DFT results

LAK run on Pt₄AsP₆N (P1, triclinic) (remark: doubtful: it includes the strain energy of another functional's geometry) finished: energy of mixing ΔE_mix (reference states: Pt₂P₃N and Pt₂AsP₃, both in space group P21) = 33.93 meV atom⁻¹